CsCoO2 (C2/c) by r2SCAN+U => average volume per atom 18 Å3/atom
Ba2RhSb2 (Ibam) by r2SCAN+rVV10 => density 5.95 g cm⁻³, energy relative to competing phases 162 meV per atom, atomization energy per atom 4.06 eV per atom, density of states at the Fermi level 0.81 per eV per atom
ScAsO4 (I41/a, no. 88) by HSE06 => theoretical minimum vertical gap between the valence and conduction bands 5.82 eV
RaS·8H2O (P4, no. 75) by r2SCAN+rVV10 => density 2.74 g cm⁻³, energy relative to competing phases 30 meV per atom, atomization energy per atom 3.64 eV per atom
K2FeCl6 (Fm-3m, no. 225) by r2SCAN+U+rVV10 => enthalpy of formation -1.5 eV per atom
YCuZnSi2 (I-4m2, no. 119) by PBE => average volume per atom 17 Å3/atom
YNiO3 (P21/c) by HSE06 => net magnetization 0.2 Bohr magnetons per atom
Fe4GeN5 (P1) by r2SCAN => net magnetization 0.4 Bohr magnetons per atom
K3Na2Se4I (R3m) by r2SCAN+rVV10 => average volume per atom 32 Å3/atom
Ba2Fe2OS2F2 (I4/mmm, no. 139) by r2SCAN => density 5.17 g cm⁻³
Cu5Rh3O8 (R-3m, no. 166) by r2SCAN => theoretical electronic band gap 0.0 eV
TlPaF6 (Fm-3m, no. 225) by r2SCAN => net magnetization 0.0 Bohr magnetons per atom
BaSrMn3As4 (Amm2, no. 38) by HSE06 => theoretical minimum vertical gap between the valence and conduction bands 0.62 eV
Cs2AuBr4 (Cmmm, no. 65) by r2SCAN+rVV10 => theoretical electronic band gap 0.3 eV
NaLaMgSb2 (P21/m) by r2SCAN => average volume per atom 31 Å3/atom
Pb2FeO3Br (P4/nmm) by r2SCAN+U+rVV10 => maximum local magnetic moment 3.80 μB, μ_0M_s 0.00 T, ferromagnetic stabilization energy relative to the lowest competing magnetic order -173.4 meV per magnetic atom
K2Co(CO3)2 (P-1, no. 2) by r2SCAN+rVV10 => bulk modulus B 71 GPa
TiCu3 (Pmmn) by r2SCAN => average volume per atom 13 Å3/atom
AcAlCl6 (C2, no. 5) by r2SCAN+rVV10 => energy relative to competing phases 66 meV per atom
ZnSiF6 (R-3) by r2SCAN => theoretical minimum vertical gap between the valence and conduction bands 7.03 eV
Ag3Ni2F7 (Amm2, no. 38) by r2SCAN+U => average volume per atom 13 Å3/atom
LiVO3 (R3c, no. 161) by r2SCAN => net magnetization 0.0 Bohr magnetons per atom
Sr2Co2O5 (Pmc21, no. 26) by r2SCAN+U+rVV10 => enthalpy of formation -2.1 eV per atom
Tl2MnPdF6 (P4/mmm, no. 123) by HSE06 => net magnetization 0.0 Bohr magnetons per atom